Simulation summary

compound  space group  case  theory  remark  result
CdZnO2  Cm  -1% biaxial strain in the (001) plane  DFT-PBE  doubtful: the gap is so narrow that the bands may be crossed or inverted  theoretical band gap 0.1 eV
TaNbMoSi6  P2  -  PET-MAD-S 1.6 (machine-learned potential)  -  G$_{H}$ 146.9 GPa; Hill-averaged Young's modulus 345.3 GPa